Calculated properties

According to r2SCAN+rVV10, the reaction NiCl2(N2H4)2* → NiCl2(N2H4)2(g) at the added Ni atom (originally bonded to 3 Ni) on adatom-bearing Ni(111) (1.30 nm² surface cell) (remark: not checked against measurements; a state may be metastable; another spin state is close in energy) has an etch product desorption energy of 3.27 eV. According to HSE06-D3(BJ)//r2SCAN+rVV10, the reaction AlBr* + 2 F* → Al vacancy + AlF2Br(g) at a top Al atom (originally bonded to 5 F) on α-AlF3 (11-20) (1.39 nm² surface cell) (remark: not checked against measurements) has an etch product desorption energy of 3.90 eV. According to rev-vdW-DF2//r2SCAN+rVV10, the reaction In(NH2)* + 2 F* → In vacancy + InF2(NH2)(g) at a top In atom (originally bonded to 3 O and 3 F) on F-terminated bixbyite In2O3(111) (3.4 F nm⁻²) (1.78 nm² surface cell) (remark: not checked against measurements) has an etch product desorption energy of 5.32 eV. According to HSE06-D3(BJ)//r2SCAN+rVV10, the reaction Hf(dmae)* + 3 F* → Hf vacancy + HfF3(dmae)(g) (dmae = 2-dimethylaminoethoxide) at a top Hf atom (originally bonded to 6 F; already out on the surface, 6.3 Å from its lattice site) on fluorinated (-111) facet of m-HfO2 carrying 18.3 F per square nanometre (on a reconstructed surface, cell area 1.31 nm²) (remark: not checked against measurements; the surface has many rebuilt forms, and lower ones may exist; the surface is metastable, as it has a lower form) has an etch product desorption energy of 2.88 eV. At the rev-vdW-DF2//r2SCAN+rVV10 level, the reaction PbBr* + F* → Pb vacancy + PbFBr(g) at a top Pb atom (originally bonded to 7 F) on beta-PbF2 (111) (1.35 nm² surface cell) (remark: not checked against measurements; may include a rearrangement of the surface; the vacancy's form may be peculiar to r2SCAN+rVV10) shows an etch product desorption energy of 2.85 eV. At the ωB97M-V//r2SCAN+rVV10 level, the reaction GaBr* + 2 F* → GaF2Br(g) at the added Ga atom (originally bonded to 6 F) on GaF3(01-12) with one added GaF3 unit (2.01 nm² surface cell) (remark: not checked against measurements) shows an etch product desorption energy of 2.71 eV. According to HSE06-D3(BJ)//r2SCAN+rVV10, the reaction Sn(C2H5)* + 3 F* → Sn vacancy + SnF3(C2H5)(g) at a top Sn atom (originally bonded to 5 O and 1 F) on fluorinated rutile SnO2(110) (9.3 F/nm²) (1.29 nm² surface cell) (remark: not checked against measurements; a state may be metastable; sensitive to the slab's thickness) has an etch product desorption energy of 5.61 eV. According to HSE06-D3(BJ)//r2SCAN+rVV10, the reaction Sc(TMEDA)* + 3 F* → Sc vacancy + ScF3(TMEDA)(g) (TMEDA = tetramethylethylenediamine) at a top Sc atom (originally bonded to 6 F) on ScF3(100) at its sixfold site (1.62 nm² cell) (remark: not checked against measurements; includes a rearrangement of the surface; the vacancy's form may be peculiar to r2SCAN+rVV10) has an etch product desorption energy of 5.31 eV.